- HfRh₂Co (P4/mmm): SCAN (remark: doubtful: it includes the strain energy of another functional's geometry) formation enthalpy -0.71 eV atom⁻¹
- Sc2InAlN4 (P3m1), at 8 GPa: LDA calculated band-gap energy 1.02 eV
- In₂Al₃As₅ (I4̄m2), at 1 GPa: PET-MAD-S 1.6 (machine-learned potential) volume per atom 24.6 Å³ per atom
- ScPd₂Zn₂ (P3̄m1): r²SCAN DOS within ~0.2 eV of E_F 0.489 states/eV per atom, polarization-averaged intraband plasma energy 5.389 eV, bare in-plane plasma frequency ω_p,ab 5.292 eV, unscreened plasma frequency along c 5.579 eV, directionally averaged resistivity–mean free path product 11.12 10⁻¹⁶ Ω m², basal-plane ρλ 11.66 10⁻¹⁶ Ω m²
- InSb (I4/m): PBEsol DOS within ~0.2 eV of E_F 0.493 states/eV per atom
- VW₂N₃ (Cm): PBEsol calculated band-gap energy 0.00 eV
- Na₂H₂ClF₃ (Pm), +3% (001) biaxial strain: PBEsol calculated direct band gap 4.956 eV
- Ru₂NiAl₃ (Cmmm): mBEEF DOS within ~0.2 eV of E_F 0.229 states/eV per atom
- CuO (F4̄3m), +2.4% uniaxial deformation along [110]: LDA softest optical mode frequency at q = 0 (negative if unstable) 374.6 1/cm
- Ba₈Ni₃Pt (R3̄m): SevenNet-0 (machine-learned potential) c11 22.25 GPa, c12 6.56 GPa, c13 0.04 GPa, c33 0.00 GPa, c44 -0.03 GPa, highest Gamma-point phonon wavenumber of the calculated cell 102.5 1/cm
- Au₅Al₃ (Cmmm): HSE06 bulk modulus B_0 138 GPa
- Sc₄GaPS₂ (P2/m): r2SCAN+SOC volume per atom 18.8 Å³ per atom
- AlSCl (P3m1), +0.5% uniaxial deformation along [11̄00]: r2SCAN+D3(BJ) volume per atom 23.3 Å³ per atom
- Ti₂Co₃Al (Cmmm): PET-OMat-S (machine-learned potential) formation enthalpy -0.50 eV atom⁻¹
- Ba₂Zn₂GePb (Amm2): r²SCAN DOS within ~0.4 eV of E_F 0.317 states/eV per atom, highest Gamma-point phonon wavenumber of the calculated cell 181.9 1/cm
- AgNCO (Cmcm), +2% (100) biaxial strain: MACE-MPA-0+D3(BJ) (machine-learned potential) (remark: doubtful: it relaxed to a cell whose proportions differ from the given one's by over 8%; without LO-TO splitting) highest optical phonon frequency at Γ 2021 1/cm
- Au₂AgZn (P4/mmm), at 12 GPa: PET-OMAD-S (machine-learned potential) volume per atom 14.9 Å³ per atom
- Ca₂MgBiAs (Cmc2₁): PBEsol shear sound speed (polycrystalline) 2.369 km/s, Debye temperature from elastic constants 260.3 K
- La6Tl4AlGa (C2/m): r²SCAN volumetric mass density 8.019 g/cc, nearest-neighbor distance averaged over all atoms 3.351 Å, a-axis lattice constant 16.65 Å, b lattice parameter 5.539 Å, c-axis lattice parameter 9.603 Å, β (conventional cell) 125.2 °
- Cd₂Hg₂SeS₃ (C2): r²SCAN softest optical mode frequency at q = 0 (negative if unstable) 26.25 1/cm
- Ti₂CO (R3m): r2SCAN+D3(BJ) DOS within ~0.2 eV of E_F 0.188 states/eV per atom, mean magnitude of the group velocity on the Fermi surface 2.865 10⁵ m/s
- ZnSe (R3m): HSE06 calculated band-gap energy 2.46 eV; vs expt.: ZnSe (zincblende, F-43m): band gap = 2.7 eV (298 K)
- RbKSe (F4̄3m): PBEsol arithmetic mean of the Voigt and Reuss shear moduli 7.41 GPa, Young's modulus (Voigt–Reuss–Hill average) 19.30 GPa, c11 28.50 GPa, c12 10.25 GPa, c44 6.44 GPa
- YInF₆ (Fm3̄m): HSE06 calculated band-gap energy 8.25 eV